{"formula": "Pb2Mg3S4Se", "sg": "R3m", "xc": "r2SCAN meta-GGA", "hole effective mass (harmonic mean over directions) [mₑ]": 2.276}
{"formula": "FeZn12", "sg": "Im-3", "xc": "HSE06 hybrid DFT", "calculated bandgap [eV]": 0.00}
{"formula": "Nb2Co2GaP", "sg": "I-42d", "xc": "MACE-MPA-0 (machine-learned potential)", "remark": "without LO-TO splitting", "ω_max(Γ) [cm⁻¹]": 241}
{"formula": "Pt2Zn4GaSi", "sg": "P-62m", "xc": "PET-MAD-S 1.6 (machine-learned potential)", "speed of sound (shear waves, polycrystal) [km s⁻¹]": 2.139, "Debye temperature ΘD from the average sound velocity [K]": 287.8}
{"formula": "WSn3S5Se3", "sg": "Cm", "xc": "SevenNet-0 (machine-learned potential)", "arithmetic mean of the Voigt and Reuss shear moduli [GPa]": 14.40, "aggregate Young's modulus Y (VRH) [GPa]": 36.75, "VRH Poisson's ratio": 0.276, "vL (polycrystal) [km s⁻¹]": 2.997, "speed of sound (shear waves, polycrystal) [km s⁻¹]": 1.668, "Debye temperature ΘD from the average sound velocity [K]": 189.0}
{"formula": "Au7Ag2In2", "sg": "Immm", "xc": "GGA-PBEsol", "volume per atom [A^3/atom]": 18.4}
{"formula": "Cu3FePdNi3", "sg": "P4mm", "xc": "GGA-PBEsol", "volume per atom [A^3/atom]": 11.4}
{"formula": "CoCuInSb", "sg": "P2/m", "xc": "r2SCAN meta-GGA", "average DOS within approximately ±0.2 eV of the Fermi level [states/eV per atom]": 0.481}